La substituting for Hf near the a-HfO2/a-SiO2 interface, layer: amorphous SiO2, distance from interface 2: 0.4 Å, bonded atoms: 7 O
functional: DFT-r2SCAN
remark: one site in one model; shallow levels aren't counted
charge state stable throughout the band gap of amorphous HfO2: -1 e